Simulation summary

[HSE06 ΔSCF on r2SCAN geometries] alpha-SnO (P4/nmm), defect pair of F at the O position and a H interstitial defect, charge 0, atom: Sn with 1 H at 1.93 Å and 3 O at 2.23 to 2.26 Å, 1.9 Å from the defect (remark: such values missed their lab check, which had only other elements): core-level Sn 3d binding-energy shift (relative to the perfect crystal) = -0.28 eV
[HSE06 ΔSCF on r2SCAN geometries] zinc-blende GaAs (F-43m), defect pair of Cu at the Ga position and Sn at the Ga position, charge -1, atom: Sn with 4 As at 2.58 to 2.61 Å, part of the defect (remark: such values missed their lab check, which had only other elements; one k-point can split like atoms by about 0.3 eV): core-level Sn 3d binding-energy shift (relative to Sn on Ga's site at charge +1) = -0.59 eV